Calculated properties

r²SCAN+rVV10 run on Pca2_1 Hf0.5Zr0.5O2:Sr with 3.12% Sr on the cation sublattice and 1.56% compensating plus 1.56% uncompensated V_O on the O sublattice, stress-free, one quasi-random Zr16Hf15SrO62 cell finished: mean Born effective charge of Sr = 2.63 e, mean Born effective charge of Hf = 5.27 e, mean Born effective charge of Zr = 5.16 e, mean Born effective charge of O = -2.65 e
binary-encounter-Bethe (BEB) theory on G0W0 levels//ωB97X-D3(BJ) run on gaseous AlMe2(nPr), name: dimethyl(propyl)aluminium (remark: not checked against measurements) finished: total electron-impact ionization cross section at 70 eV = 19.1 Å², total electron-impact ionization cross section at 100 eV = 18.2 Å², total electron-impact ionization cross section at 200 eV = 14.0 Å², total electron-impact ionization cross section at 500 eV = 8.02 Å², total electron-impact ionization cross section at 1000 eV = 4.81 Å²
HSE run on ordered Hf0.5Zr0.5O2 (Pc), substitutional gold impurity at the hafnium site, polar orthorhombic phase, Hf and Zr in alternate (001) planes, charge -2, spin 1/2, about C1 symmetry, nucleus: O with 1 Hf at 2.01 Å, 1 Zr at 2.10 Å and 1 Au at 2.16 Å, 2.16 Å from the atom with the most spin finished: isotropic ¹⁷O hyperfine coupling a = -71.2 MHz, axial ¹⁷O hyperfine coupling b (A∥ = a + 2b) = -18.7 MHz, quadrupole coupling eQVzz/h of ¹⁷O = -4.12 MHz, field-gradient asymmetry η = 0.66, net spin on the atom (in its Voronoi cell) = 0.115 electrons, net s spin on the atom (in its PAW sphere) = 0.009 electrons
r²SCAN+rVV10 run on wurtzite AlN with Mg on 25% of the cation sites and Hf on 25% of the cation sites, with the dopants filling whole columns along c, stress-free, Al24Mg12Hf12N48 cell (remark: this method missed its lab check) finished: optical permittivity perpendicular to c = 4.91, optical permittivity along c = 5.26
PBE0-D3(BJ)/SMD//B3LYP-D4 run on O-O-bond-conserving cleavage of the Si-N bond of Si(NH2)2(OH)-N(SiH3)2 by anionic HO2⁻ in water (cluster model of silicon nitride), 3 further explicit waters, etchant at 1 mol/L, an alternative to the lowest path found, associative path (remark: this method missed its lab check; ωB97M-V's Si-N barriers are far below those from measured etch rates) finished: Gibbs energy barrier at 25 °C (largest rise from the reactants or any minimum reached first) = 65.5 kJ/mol
r²SCAN run on Ti2AlN (P63/mmc), vacancy-mediated tin diffusion, on Al's site, paired with a vacancy of Al (remark: not checked against measurements) finished: solute-vacancy binding energy (positive if they attract) = 0.28 eV
harmonic transition-state theory on rev-vdW-DF2 run on the reaction Ru(dmbd)(CO)3* → Ru(CH3C(CH)C(CH2)CH3)(CO)3* + H* on Ru(10-15) precovered with 1.2 dmbd per nm², 1.69 nm² cell, dmbd: 2,3-dimethylbutadiene (remark: this method missed its lab check on clean surfaces' barriers; an adsorbed state may be short-lived; may be too fast, as any rise to the separated fragments isn't counted) finished: log10 of the forward rate constant in s⁻¹ (200 °C) = 6.4, log10 of the forward rate constant in s⁻¹ (300 °C) = 7.2, log10 of the forward rate constant in s⁻¹ (400 °C) = 7.9
HSE06-D3(BJ)//r²SCAN+rVV10 run on Ge(110) terminated with one H per outermost Ge atom, etch step (*Ge)GeH3 + H(g) → *Ge• + GeH4(g) (H• breaking the last Ge-Ge back bond; once the site has reacted with 2 H2), 1.36 nm² cell (remark: not checked against measurements) finished: reaction energy (from the separated reactants to the separated products) = -1.62 eV, reaction energy (from the separated reactants to the adsorbed products, before desorption) = -1.99 eV, desorption energy of the gaseous product = 0.37 eV
HSE run on diamond cubic Si (Fd-3m), Au on Si's site next to C on Si's site, in its lowest form at each charge finished: change in formation energy at a hydrostatic volume change of -1.5% (charge +1, Fermi level at the valence band top) = -205 meV, change in formation energy at a hydrostatic volume change of +1.5% (charge +1, Fermi level at the valence band top) = 196 meV, change in formation energy at -2% biaxial strain in the (001) plane in the most favourable orientation (charge +1, Fermi level at the valence band top) = -340 meV, change in formation energy at +2% biaxial strain in the (001) plane in the most favourable orientation (charge +1, Fermi level at the valence band top) = 439 meV, change in formation energy at -1% strain under uniaxial stress along [110] in the most favourable orientation (charge +1, Fermi level at the valence band top) = -85 meV, change in formation energy at +1% strain under uniaxial stress along [110] in the most favourable orientation (charge +1, Fermi level at the valence band top) = 39 meV
r²SCAN+rVV10 run on bare θ-TaN(0001), ending in Ta, surface Ta atom (bonded to 3 N, and to F of the adsorbate; 0.1 Å above the adsorbate-free surface's top heavy atom; one of 5 alike) beside reacted MoF6 (split into F4Mo (on Ta) and 2 × F (on Ta)), coverage 1.12 per nm² (remark: the surface is metastable, as it has a lower form; other products may be lower) finished: shortest bond length Ta-N = 2.27 Å, longest bond length Ta-N = 2.30 Å, bond length Ta-F (to the adsorbate) = 2.05 Å
transition-state theory with Eckart tunneling on ωB97M-V//ωB97X-D3(BJ) run on gas-phase reaction Hf(N(CH3)2)3Cp + Si(NH2)4 → Hf(N(CH3)2)3(NH2) + Si(NH2)3(cyclo[CHCHCHCHCH]), second reactant: a molecular model of an amino group; surface modeled: silicon nitride (remark: not checked against measurements; another of the model's groups binds in the highest saddle, which may lie too low) finished: log10 of the rate constant in cm³ molecule⁻¹ s⁻¹ (100 °C, high-pressure limit) = -29.2, log10 of the rate constant in cm³ molecule⁻¹ s⁻¹ (200 °C, high-pressure limit) = -26.7, log10 of the rate constant in cm³ molecule⁻¹ s⁻¹ (300 °C, high-pressure limit) = -25.1, log10 of the rate constant in cm³ molecule⁻¹ s⁻¹ (400 °C, high-pressure limit) = -24.0
r²SCAN run on Mo (Im-3m), C-F pair, with C interstitial and F substituting off-center for Mo,, 108-site supercell (remark: not checked against measurements; may include binding to the vacancy beside F; the interaction reaches far, so further shells and periodic images may matter; only an order of magnitude, with no vibrational entropy) finished: log10 of the equilibrium pairing constant (the pairs' concentration over the product of the lone atoms', all per host atom, in dilute solution at 100 °C) = 20.3, log10 of the equilibrium pairing constant (the pairs' concentration over the product of the lone atoms', all per host atom, in dilute solution at 400 °C) = 11.0
r²SCAN run on BeO (P63mc), wurtzite structure, in tension along [2-1-10], other stresses relaxed finished: true tensile stress (at 15% tensile strain) = 38.7 GPa, true tensile stress (at 17.5% tensile strain) = 41.6 GPa, true tensile stress (at 20% tensile strain) = 43.7 GPa
r²SCAN run on AlN, hydrogen interstitial paired with a substitutional titanium impurity at the aluminum site, net spin 0 μB at charge +2 and 1 μB at charge +1, in a metastable form at charge +1 (remark: one charge is never the lowest (negative U); the pair isn't bound at some charges; such values missed their lab check) finished: emission width at 0 K (electron capture at charge +2) = 0.57 eV, emission width at 0 K (hole capture at charge +1) = 0.57 eV
HSE06 ΔSCF on r²SCAN+rVV10 geometries run on hydroxylated bixbyite Y2O3(111), with 3.1 bridging OH per nm², C atom (in C2H3O2; bonded to 3 H and C) of reacted acetic acid (split into C2H3O2 (on Y) and H (on O)), coverage 0.52 per nm² (remark: its lab check passed, but had no case like this; other products may be lower) finished: core-level C 1s binding energy (from the vacuum level of the adsorbate-free surface, calibrated to one measured line) = 289.99 eV
transition-state theory on rev-vdW-DF2//r²SCAN+rVV10 run on fluorinated TiO2 anatase (001) with on-top F at 4.7 per nm², etch step HCl(g) → Cl (on 1 Ti) + H (on 1 O), with the surface's Ti-F formed (HCl splitting its H-Cl bond, starting over Ti and O), 1.28 nm² cell (remark: not checked against measurements) finished: log10 of the rate of crossing the barrier in s⁻¹ (from the gas at 1 Torr, per free site, 25 °C) = 2.9, log10 of the rate of crossing the barrier in s⁻¹ (from the gas at 1 Torr, per free site, 250 °C) = 3.0, log10 of the rate of crossing the barrier in s⁻¹ (from the gas at 1 Torr, per free site, 600 °C) = 3.2, log10 of the rate constant of crossing the barrier in s⁻¹ (from the adsorbed state, 25 °C) = 10.4
HSE run on lead atom replacing selenium in a free-standing 2H-MoSe2 monolayer (remark: such sites, shapes and spins missed their lab check) finished: net spin moment (charge -1) = 1 μB, distance from the Pb atom to its nearest neighbour, Mo (charge -1) = 2.99 Å, Bader charge of the Pb atom (charge -1) = 0.37 e, net spin moment (charge -2) = 0.0 μB, distance from the Pb atom to its nearest neighbour, Mo (charge -2) = 2.93 Å, Bader charge of the Pb atom (charge -2) = 0.22 e
B3LYP-D4/C-PCM run on intermediate of the Si(OSiH3)(OH)2-OSiH3 + F⁻ reaction (Si–O cleavage, aqueous, SiO2 cluster model), 6 further explicit waters, etchant at 1 mol/L, associative path; at this point: adduct finished: Si-O distance (bond to the leaving group) = 1.777 Å, Si-F distance (new bond) = 1.726 Å, angle between the new bond and the bond to the leaving group = 178 degrees
TASK run on C on Ga's site with added H near the interface of Si3N4 on the polar faces of GaN, 5.7 Å into the GaN from interface 1, the Ga face, (0001), of GaN against Si3N4 (remark: one site in one model; a metastable level in HSE06; the passivant doesn't stay bonded at the defect; the same calculation in HSE06 missed its lab check) finished: transition level above valence band of GaN (+2/+1) = 1.99 eV, transition level above valence band of GaN (+1/0) = 1.75 eV
r²SCAN run on a-Ga-Zn-O (cation ratio Ga:Zn = 1:1), O atom (bonded to 2 Ga and 1 Zn; 2.64 Å from the defect) at interstitial H (charge +1; as a hydroxyl; nearest metals Zn at 2.3 Å, Zn at 2.3 Å, Ga at 2.4 Å, Zn at 2.5 Å and Ga at 3.0 Å) (remark: such values missed their lab check; a learned potential made the glass) finished: quadrupole coupling C_Q of ¹⁷O = 4.81 MHz, field-gradient asymmetry η = 0.11
r²SCAN with semicore states run on amorphous In-Zn oxide (In:Zn = 5:1), O atom (bonded to 1 In and 3 Zn at 2.02 to 2.10 Å), defect-free, quenched sample 3 (remark: such values missed their lab check; a learned potential made the glass) finished: quadrupole coupling C_Q of ¹⁷O = -2.90 MHz
RPBE run on adsorbed Mn monomer on Au(111) stretched biaxially by 1.5% (remark: not checked against measurements) finished: hopping diffusion barrier in the easiest direction = 0.055 eV, barrier for exchange with a surface atom = 0.230 eV
PBEsol ΔSCF on r²SCAN+rVV10 geometries run on bare m-HfO2(001) surface, surface O atom (bonded to H and 2 Hf; level with the adsorbate-free surface's top heavy atom) beside reacted hexafluoroacetylacetone (enol) (split into C5HF6O2 (on Hf and O) and H (on O)), coverage 0.95 per nm² (remark: its lab check passed, but had no case like this; the surface is metastable, as it has a lower form; other products may be lower) finished: core-level O 1s binding energy (from the vacuum level of the adsorbate-free surface, calibrated to one measured line) = 537.66 eV, core-level O 1s binding-energy shift (relative to the substrate's own line) = 1.48 eV
r²SCAN+rVV10 run on β-Si3N4(0001) with 6.0 NH2 and 6.0 NH per nm², reaction Ga-N-H* + BCl3 → Ga-N-BCl2* + HCl (next cycle's ligand exchange; following N-H* + GaMe3 → N-GaMe2* + CH4 and then N-GaMe2* + NH3 → N-GaMe(NH2)* + CH4 and then N-GaMe(NH2)* + NH3 → N-Ga(NH2)2* + CH4; the grafted Ga is bonded to one N and one NH2 of the surface), 1.50 nm² cell finished: highest occupied level of the slab (before the step, relative to vacuum) = -4.48 eV, lowest unoccupied level of the slab (before the step, relative to vacuum) = -0.73 eV, change in the cell's outward dipole (at the transition state, from the surface before the step) = -1.42 e Å